Simulation summary

Within HSE06, InSn2 (space group I4/mmm) (remark: doubtful: it relaxed to a cell whose proportions differ from the given one's by over 8%) is found to have a c44 of 18.79 GPa.

Fe2PtAu3Ir2 (space group Pmmm, #47) ((010)-plane biaxial strain: +1.6%) was studied in MACE-MPA-0 (machine-learned potential), where its volume per atom equals 15.6 Å3/atom.

Ga4Al3P6As (space group R3m, #160) ((10-10)-plane biaxial strain: -1%) was studied in r2SCAN, where its volume per atom equals 20.4 Å3/atom.

Cu3GeO4 (space group I-42m, #121) was studied in HSE06 (remark: doubtful), where its calculated bandgap equals 0.48 eV.

Within vdW-DF2, LiMnIrO6 (space group P-31m, #162) (remark: doubtful: it includes the strain energy of another functional's geometry) is found to have a total-energy difference E − E(ordered P312) of 50.64 meV/atom.

Within r2SCAN, YScAu2Cd2 (space group P4/mmm, #123) ((110)-plane biaxial strain: -3%) is found to have an electronic density of states near the Fermi level (within about 0.2 eV) of 0.428 states/eV per atom, an E_strained − E_unstrained of 24.57 meV/atom and an average in-plane normal stress (+ tensile, − compressive) of -6.530 GPa.

Within HSE06, double perovskite Cs2NaYbCl6 ((001)-plane biaxial strain: -1.2%) (remark: doubtful) is found to have a harmonic average of the effective mass of holes over crystal directions of 1.751 m0.

Within r2SCAN, La2Sn2O7 (space group Fd-3m) (-2% uniaxial strain along [001]) is found to have a volume per atom of 13.9 Å3/atom.

Au3Sn4 (space group C2/m, #12) was studied in HSE06 (remark: doubtful: it includes the strain energy of another functional's geometry), where its enthalpy of formation equals -0.10 eV atom⁻¹.

Cs2Zn2BiP (space group P-6m2, #187) was studied in r2SCAN0, where its calculated smallest valence-to-conduction band gap at the same k-point equals 0.548 eV.

Sr2Ti2Bi2OF2 (space group I4/mmm) was studied in SevenNet-0 (machine-learned potential), where its volume per atom equals 20.8 Å3/atom.

Within MACE-MPA-0+D3(BJ) (machine-learned potential), wolframite-type gallium tantalate is found to have a lowest ω_opt(Γ) (< 0 if imaginary) of 110.6 cm⁻¹.